{"compound": "organosilicate glass (SiCOH) with two methyl groups to three Si (modelled as Si27C18O45H54)", "system": "one N2 molecule, at one cell's lowest site, centred 2.72 Å from the nearest atom of the undisturbed glass, closest contact N to H 2.64 Å", "method": "r2SCAN on r2SCAN+rVV10 geometries", "remark": "not checked against measurements; the glass is a bond-switching model", "incorporation energy relative to the isolated gas species (negative if bound) [eV]": -0.02}
{"compound": "interstitial Li in porous organosilicate glass (SiCOH) (methyl:Si ratio 2:3)", "system": "charge +1, Fermi level at mid-gap, mean over cells' lowest sites", "method": "HSE06 on r2SCAN geometries", "remark": "not checked against measurements; the glass is a bond-switching model", "solution energy relative to a free Li atom [eV]": -3.20}
{"compound": "cubic AuAl2", "space_group": "Fm-3m", "system": "one C atom captured by the Al monovacancy, C next to 4 Al and 1 Au, host Au displaced off the lattice sites, including the vacancy's formation, C taken from diamond, removed Al referred to the pure element", "method": "r2SCAN+rVV10 on rescaled r2SCAN geometries", "remark": "not checked against measurements", "solution energy without ZPE correction [eV]": 3.77}
{"compound": "an extra Mo atom in amorphous Ta2N", "system": "relaxed from the largest voids, mean over sites", "method": "DFT (r2SCAN)", "remark": "not checked against measurements; a learned potential made the glass", "formation energy with μ_Mo = E(bulk Mo) [eV]": 0.58}
{"compound": "a-Al2O3", "system": "one Kr atom, at one cell's lowest site, centred 0.66 Å from the nearest atom of the undisturbed glass, closest contact Kr to O 2.94 Å", "method": "PBE0-D3(BJ) on r2SCAN+rVV10 geometries", "remark": "not checked against measurements; a learned potential made the glass; bonds of the glass change", "incorporation energy relative to the isolated gas species (negative if bound) [eV]": 2.25}
{"compound": "trigonal Ta2N", "space_group": "P-31m", "system": "gold replacing nitrogen, the lowest of the inequivalent sites, rich limits set by the pure elements or spontaneous vacancies, ignoring other compounds", "method": "DFT (r2SCAN)", "remark": "not checked against measurements", "solution energy of Au under Ta-rich conditions, relative to bulk Au [eV]": 5.78, "solution energy of Au under N-rich conditions, relative to bulk Au [eV]": 8.87}
{"compound": "NiSi", "space_group": "Pnma", "system": "interstitial N, most stable site, N next to 2 Si and 3 Ni, N taken from NH3 with release of H2", "method": "r2SCAN+rVV10 on rescaled r2SCAN geometries", "remark": "not checked against measurements", "solution energy without ZPE correction [eV]": 2.76, "E_sol incl. r2SCAN ZPE [eV]": 2.35}
{"compound": "a-GeS2", "system": "one He atom, at one cell's lowest site, centred 3.64 Å from the nearest atom of the undisturbed glass, closest contact He to S 3.65 Å", "method": "PBE0-D3(BJ) on r2SCAN+rVV10 geometries", "remark": "not checked against measurements; a learned potential made the glass", "incorporation energy relative to the isolated gas species (negative if bound) [eV]": -0.05}